First-principles data

Na3SbO4 (space group P2/c) was studied in DFT (r2SCAN), where its heat of formation equals -1.8 eV atom⁻¹. In the lab, Na3SbO4 (phase not stated) shows a formation enthalpy of -352 kcal/mol (298 K).
bismuth gallium telluride (BiGa2Te4) (space group P4/nnc) was studied in r2SCAN+rVV10, where its heat of formation equals -0.4 eV atom⁻¹.
Within DFT (r2SCAN), calcium arsenide (CaAs) (space group P-62m) is found to have a heat of formation of -1.3 eV atom⁻¹.
Within DFT (r2SCAN), CuInSeS (space group I212121) is found to have a heat of formation of -0.6 eV atom⁻¹.
nickel zinc germanide (Ni2Zn3Ge) (space group Fd-3m) was studied in DFT (r2SCAN), where its heat of formation equals -0.2 eV atom⁻¹.
osmium boride (OsB2) (space group P63/mmc) was studied in rev-vdW-DF2, where its heat of formation equals -0.2 eV atom⁻¹.
Within DFT (r2SCAN), yttrium platinum germanide (YPt3Ge) (space group P4mm) is found to have a heat of formation of -1.0 eV atom⁻¹.
Within DFT (r2SCAN), technetium iron silicide (TcFe6Si) (space group Cmmm) is found to have a heat of formation of 0.0 eV atom⁻¹.
zirconium nickel antimonide (Zr3Ni3Sb4) (space group I-43d) was studied in DFT (r2SCAN), where its heat of formation equals -0.7 eV atom⁻¹.
Within r2SCAN+rVV10, ThOTe (space group P4/nmm) is found to have a heat of formation of -2.9 eV atom⁻¹.
niobium gallium silicide (Nb3GaSi) (space group Cmmm) was studied in DFT (r2SCAN), where its heat of formation equals -0.6 eV atom⁻¹.
Within hybrid DFT (HSE06), zirconium tin oxide (Zr3SnO8) (space group I-42m) is found to have a heat of formation of -3.1 eV atom⁻¹.